{"compound": "LiZnBe5BO8(110)", "space_group": "P-42m", "method": "DFT (r2SCAN)", "surface energy [J/m2]": 1.3}
{"compound": "V5B6(110)", "space_group": "Amm2", "method": "DFT (r2SCAN)", "surface energy [J/m2]": 3.4}
{"compound": "CsMgNbO4(111)", "space_group": "F-43m", "method": "DFT (r2SCAN)", "surface energy [J/m2]": 0.5}
{"compound": "Zr3Re3OsBe2(111)", "space_group": "P4322", "method": "DFT (r2SCAN)", "surface energy [J/m2]": 2.7}
{"compound": "Pd3P", "space_group": "Pnma", "system": "(021) surface", "method": "DFT (r2SCAN)", "surface energy [J/m2]": 1.3}
{"compound": "Zr6Al2O", "space_group": "Fm-3m", "system": "(331) surface", "method": "DFT (r2SCAN)", "surface energy [J/m2]": 1.9}
{"compound": "Ir4Be3Si(100)", "space_group": "I4/mmm", "method": "DFT (r2SCAN)", "surface energy [J/m2]": 2.7}
{"compound": "InAlN2", "space_group": "Pna21", "system": "(210) surface", "method": "DFT (r2SCAN)", "surface energy [J/m2]": 1.9}
{"compound": "HoCoNi2B2", "space_group": "Cmmm", "system": "(021) surface, no spin", "method": "DFT (LDA)", "surface energy [J/m2]": 2.4}
{"compound": "ZrNi2RuBe2(100)", "space_group": "Cmmm", "system": "spin-restricted", "method": "DFT (r2SCAN)", "surface energy [J/m2]": 2.5}
{"compound": "TaNbN2(20-21)", "space_group": "P-6m2", "method": "DFT (r2SCAN)", "surface energy [J/m2]": 3.0}
{"compound": "Zr5Te4(110)", "space_group": "I4/m", "method": "DFT (r2SCAN)", "surface energy [J/m2]": 0.5}
{"compound": "TaNb6W3", "space_group": "P21/m", "system": "(10-1) surface", "method": "DFT (r2SCAN)", "surface energy [J/m2]": 2.7}
{"compound": "Hf6NiAlSb(21-30)", "space_group": "P-62c", "system": "spin-restricted", "method": "DFT (r2SCAN)", "surface energy [J/m2]": 2.0}
{"compound": "Zr3W2GaC4(10-17)", "space_group": "P63/mmc", "method": "DFT (r2SCAN)", "surface energy [J/m2]": 2.2}
{"compound": "Y3NiRh2Al3(20-21)", "space_group": "P-62m", "system": "spin-restricted", "method": "DFT-PBEsol", "surface energy [J/m2]": 1.5}
{"compound": "MgPd11P2(100)", "space_group": "P4/mmm", "method": "DFT (r2SCAN)", "surface energy [J/m2]": 1.5}
{"compound": "TmNi2RuBe2(111)", "space_group": "Cmmm", "system": "spin-restricted", "method": "DFT (r2SCAN)", "surface energy [J/m2]": 2.4}
{"compound": "Hf6RuSb2(11-21)", "space_group": "P-62m", "method": "DFT (r2SCAN)", "surface energy [J/m2]": 1.7}
{"compound": "MgIn2SnN4(110)", "space_group": "Pmn21", "method": "DFT (r2SCAN)", "surface energy [J/m2]": 1.5}
{"compound": "YNiAl(11-21)", "space_group": "P-62m", "system": "spin-restricted", "method": "DFT (r2SCAN)", "surface energy [J/m2]": 1.4}
{"compound": "Ti3P", "space_group": "I-4", "system": "(211) surface", "method": "DFT (r2SCAN)", "surface energy [J/m2]": 2.3}
{"compound": "In4GaN5(10-3)", "space_group": "P21", "method": "DFT (r2SCAN)", "surface energy [J/m2]": 1.5}
{"compound": "TaNiB(21-31)", "space_group": "P-62m", "system": "spin-restricted", "method": "DFT (r2SCAN)", "surface energy [J/m2]": 3.2}